Calculated properties

MoCl₅ adsorbed on H-terminated 4H-SiC(0001), with one H on each top Si atom, coverage 1.02 × 10¹⁴ cm⁻², molecular state
functional: r2SCAN+rVV10
remark: the gap nearly closes, so it's sensitive to the cell and method
closest-contact distance between adsorbate Cl and surface H atoms not bonded to each other: 2.94 Å
largest change in molybdenum-chlorine bond length on adsorption: 0.004 Å